| Crystal | Case | Functional | Remark | Theoretical gap between the highest occupied and lowest unoccupied levels [eV] |
|---|---|---|---|---|
| Ti4AlN3 MAX phase | Ta_{Al} center, 25% Ta-doped | r2SCAN+D3(BJ)-ATM | doubtful: the moment doesn't fit the electron count, so bands are partly filled on this k-mesh | 0.000 |